DFT results

1. orthorhombic Mg2O3V (No. 72), (100) face: r2SCAN+U surface energy per unit area 1.25 J m-2
2. chalcopyrite InLiSe2: HSE06 computed Eg 2.61 eV; vs measured: InLiSe2 (Pna21): band gap 2.86 eV